DFT results

formula; case; method; remark; Bader charge on the kicked Si atom before the kick [e]; mean Bader charge ⟨q_Si⟩ of its bonding partners before the recoil [e]
initially bare Si(100), with buckled dimers (p(2×2)), then modified (added H: 10.2 per nm²); recoil ejection of SiH2 from the surface, kick along the outward normal to the group SiH2 as a whole, which has 2 Si-Si bonds to the surface and whose Si lies 1.27 Å below the highest atom, 1.18 nm² cell at 0 K; DFT (r2SCAN); Bader's method divides the host's own bonds unreliably; 1.20; 0.03